DFT results

According to rev-vdW-DF2, CdSnSbBi (Pmm2, #25) has a V/N of 28.6 Å³ per atom. Experimentally, HfO2 (phase not stated) has a band gap of 6.0 eV (gate dielectric). According to HSE06@PBE, c-hafnium(IV) oxide has a computed energy band gap of 5.55 eV. At the GGA-PBEsol level, Na3Hg (I4/mmm) (on the lattice of Ce3Hg) shows a computed energy band gap of 0.00 eV. At the GGA-PBE level, a nanosheet of diantimony tritelluride (Sb2Te3) (remark: without LO-TO splitting) shows a top zone-centre optical mode of 169 cm^-1. At the r2SCAN meta-GGA level, vanadium(IV) oxide (VO2) (I4/mmm, #139) shows a total magnetic moment per atom of 0.33 Bohr magnetons per atom. According to GFN1-xTB (tight binding), SnPb4Se5 (I4/mmm, #139) ([001] axis strained by +1.6%, remaining dimensions unchanged) has an elastic strain energy of 5.420 meV atom⁻¹ and a σ (uniaxial, tension positive) of 4.106 GPa. At the r2SCAN meta-GGA level, a nanosheet of germanium(II) selenide (GeSe) (ε_biax = +1.5% in plane) shows an ionization energy of 4.87 eV. According to GGA-PBEsol, Ho3YN4 (Pm-3m, #221) has a total magnetic moment per atom of 1.50 Bohr magnetons per atom.